Calculated properties

We ran r2SCAN with HSE06 band edges on v_{S} in Sc₄SeS₅ in No. 12 (4i site at (0.34, 0, 0.67), under the growth conditions most favorable for the defect) (remark: further charges may be stable) and found that its defect formation energy with EF halfway between the VBM and CBM is -0.91 eV.